{"formula": "perovskite SrTiO3", "case": "(111) film at -2% biaxial strain, space group P-1", "xc": "r2SCAN+rVV10", "remark": "not checked against measurements", "average bond length at the Sr sites [Å]": 2.706, "shortest bond distance involving strontium [Å]": 2.583, "effective number of nearest neighbors around Sr": 11.4, "greatest distance of any Sr atom from its ideal site [Å]": 0.01, "average bond length at the Ti sites [Å]": 1.937, "shortest bond distance involving titanium [Å]": 1.932}
{"formula": "Ba-alloyed RP Sr2TiO4 (2 Sr → Ba per 4 f.u.)", "case": "lowest arrangement found, stress-free, space group Pmma", "xc": "r2SCAN+rVV10", "remark": "not checked against measurements", "average bond length at the Sr sites [Å]": 2.678, "shortest bond distance involving strontium [Å]": 2.457, "effective number of nearest neighbors around Sr": 8.7, "greatest distance of any Sr atom from its ideal site [Å]": 0.06, "average bond length at the Ba sites [Å]": 2.747, "shortest bond distance involving barium [Å]": 2.618}